DFT results

DFT-PBEsol run on ordered Ta0.5Nb0.5C [R-3m], (11-20) surface plane, 7.9 Å thick finished: electronic DOS in a window of about ±0.2 eV centered on the Fermi energy = 0.492 states/eV per atom
DFT-HSE06 run on Sc2InN3 [Immm], (010) surface plane, 4.6 Å thick finished: theoretical band-gap energy = 2.54 eV
DFT-PBE run on ordered Hf0.5Zr0.5Si2 [Pmma] finished: a = 3.674 Å, b-axis lattice constant = 3.696 Å, unit cell dimension c = 14.70 Å, theoretical density = 6.357 g/cm^3, average distance from each atom to its closest neighbor = 2.580 Å, separation of the closest pair of atoms = 2.415 Å
DFT-r2SCAN run on BiS2 [C2/m] finished: separation of the closest pair of atoms = 2.055 Å